DFT results

1. LaCdIn2Al4 in P4/mmm: DFT-LDA theoretical band gap 0.00 eV
2. Mo5Cr in C2/m: MACE-MPA-0 (machine-learned potential) formation energy 0.05 eV per atom